DFT results

Compound & Case & Method & Remark & Result \\
\hline
chlorine-passivated silicon (001) 2×1 surface having SB steps with rebonded edge atoms & reaction SiCl2(g) + Cl* → SiCl3* (insertion in a surface bond) at a surface Si atom that is rebonded to a step, 4.73 nm² cell & transition-state theory on r2SCAN+rVV10 & not checked against measurements & log₁₀ of the rate of crossing the barrier from the gas, per free site, in s⁻¹, at p = 1 Torr and T = 400 °C 1.1; log₁₀ of the rate of crossing the barrier from the gas, per free site, in s⁻¹, at p = 1 Torr and T = 600 °C 1.2; log₁₀ of the rate of crossing the barrier from the gas, per free site, in s⁻¹, at p = 1 Torr and T = 800 °C 1.2; log₁₀ of the rate of crossing the barrier from the gas, per free site, in s⁻¹, at p = 1 Torr and T = 1000 °C 1.3; log₁₀ of the first-order rate constant for reaction from the adsorbed state, in s⁻¹, at 400 °C 8.0; log₁₀ of the first-order rate constant for reaction from the adsorbed state, in s⁻¹, at 600 °C 9.1 \\
amorphous SiO2 with 4.1 OH per nm² & etch step (*O)SiF3 + H2O(g) → *OH + SiF3(OH)(g) (H2O breaking the last Si-O back bond; once the site has reacted with 2 HF), at a site where one Si atom starts bonded to F at 1.57, F at 1.57, F at 1.57, O at 1.59 Å, 1.45 nm² cell & transition-state theory on r2SCAN+rVV10 & this method missed its lab check on barriers; one patch of a glass that a learned potential made; one site of one small amorphous model; the surface is metastable, as it has a lower form & log10 of the rate per vacant site in s⁻¹ for barrier crossing from the gas phase, 1 Torr and 250 °C -4.2; log10 of the rate per vacant site in s⁻¹ for barrier crossing from the gas phase, 1 Torr and 600 °C -2.0; log10 of the first-order rate constant in s⁻¹ for reaction of the adsorbed reactant at 25 °C -10.8; log10 of the first-order rate constant in s⁻¹ for reaction of the adsorbed reactant at 250 °C -1.1; log10 of the first-order rate constant in s⁻¹ for reaction of the adsorbed reactant at 600 °C 4.0 \\